DFT results

[r²SCAN] Mn2FeAl3 (P4/mmm), (103) surface, ending in Mn2FeAl3 over Mn2FeAl3: work function = 4.6 eV
[r²SCAN] La2NiGa10 (I4/mmm), (101) surface plane, top layer Ga, then Ni: work function = 4.0 eV
[r²SCAN] NiAs-type IrSn (P63/mmc), (10-11) surface, ending in Ir over Sn: work function = 4.7 eV
[r²SCAN] ScRh6P4 (P-6), (20-21) surface plane, top layer P, then RhP2: work function = 4.7 eV
[r²SCAN] BaRuRhGe2 (I-4m2), (101) surface, ending in Ge over Ru: work function = 4.3 eV
[r²SCAN] full-Heusler Co2TiGe, (111) surface plane, top layer half a plane of Ti, then Co: work function = 3.2 eV
[r²SCAN] Heusler ScNi2Sn, (100) surface plane, top layer half a plane of Ni, then ScSn: work function = 4.2 eV
[r²SCAN] LaAuIn (P-62m), (11-21) surface plane, top layer half a plane of AuIn, then 2 Au: work function = 3.5 eV
[r²SCAN] Y6NiIn2 (P-62m), (0001) surface plane, top layer Y3In2, then Y3Ni: work function = 3.1 eV
[r²SCAN] Sc2Rh5AlB2 (P4/mbm), (110) surface plane, top layer B, then 2 Rh (out of ScRh2) and 2 Al: work function = 4.9 eV
[r²SCAN] Y3Mg2Au3In (Amm2), (011) surface plane, top layer In, then Au: work function = 4.2 eV
[r²SCAN] Er2Ru3Ge5 (Ibam), (110) surface plane, top layer Ge, then 2 Ru: work function = 4.6 eV
[r²SCAN] C14 Laves phase DyOs2, (10-11) surface plane, top layer half a plane of Os, then DyOs: work function = 3.3 eV
[r²SCAN] hexagonal ReB2, (10-11) surface plane, top layer B, then B: work function = 5.1 eV
[r²SCAN] alpha-Ta5Si3 (I4/mcm), (110) surface, ending in Ta2Si2 over 2 Ta: work function = 4.4 eV
[r²SCAN] L12 VPd3, (110) surface plane, top layer 2 Pd, then VPd: work function = 4.5 eV